DFT results

[v2-sregTM] Pt7Ag5 [C2/m], (001)-oriented surface, slab thickness = 6.9 Å: electronic density of states near the Fermi level (within about 0.2 eV) = 0.762 states/eV per atom
[PBEsol] Ag4Cu, (001) film, about 9 Å thick ({111} on the underlying cubic axes), with Li for the outermost Ag: electronic density of states near the Fermi level (within about 0.2 eV) = 0.315 states/eV per atom
[HSE12s] HfRu2Ge [Fm-3m], (110) surface, 6.6 Å film (remark: doubtful): electronic density of states near the Fermi level (within about 0.2 eV) = 0.493 states/eV per atom
[PBEsol] MoRu2Si [P4/mmm]: electronic density of states near the Fermi level (within about 0.2 eV) = 0.592 states/eV per atom, mean carrier speed at the Fermi energy = 5.242 10⁵ m/s, G_VRH = 147.6 GPa, modulus of elasticity (Hill average) = 380.0 GPa, elastic tensor component C11 = 529.4 GPa, elastic tensor component C12 = 134.0 GPa
[LDA] Pt2Au, (0001) slab, approximately 14 Å thick, {111} in cubic notation, with nickel replacing the outermost platinum: electronic density of states near the Fermi level (within about 0.2 eV) = 2.290 states/eV per atom, maximum atom-resolved spin moment = 0.000 Bohr magnetons, spin polarization ratio near the Fermi energy = -58.70 %
[r²SCAN] Ca4PdAg [P4/mcc], (110) surface, 10.4 Å film: electronic density of states near the Fermi level (within about 0.2 eV) = 0.628 states/eV per atom
[r²SCAN] TaNbN2 [P-62m], (10-10)-oriented surface, slab thickness = 10.3 Å: electronic density of states near the Fermi level (within about 0.2 eV) = 0.414 states/eV per atom
[r²SCAN] PtNi2, (001) slab, approximately 11 Å thick: electronic density of states near the Fermi level (within about 0.2 eV) = 1.077 states/eV per atom, spin polarization ratio near the Fermi energy = -77.92 %, maximum atom-resolved spin moment = 0.954 Bohr magnetons
[r²SCAN+rVV10] Ag7Cu3 [P4/mmm]: electronic density of states near the Fermi level (within about 0.2 eV) = 0.279 states/eV per atom
[PBEsol] Pd3Se2 [R32]: electronic density of states near the Fermi level (within about 0.2 eV) = 0.352 states/eV per atom, G_VRH = 35.09 GPa, modulus of elasticity (Hill average) = 95.02 GPa, elastic tensor component C11 = 167.0 GPa, elastic tensor component C12 = 108.8 GPa, elastic tensor component C13 = 66.68 GPa
[HISS] LaPdIn2, (001) slab, thickness ≈ 11 Å, Cd substituted for the outermost In (remark: doubtful): electronic density of states near the Fermi level (within about 0.2 eV) = 0.547 states/eV per atom
[HSE06] Nb2Cu3Al [P6_3/mmc], (10-10)-oriented surface, slab thickness = 12.8 Å: electronic density of states near the Fermi level (within about 0.2 eV) = 0.527 states/eV per atom, maximum atom-resolved spin moment = 0.739 Bohr magnetons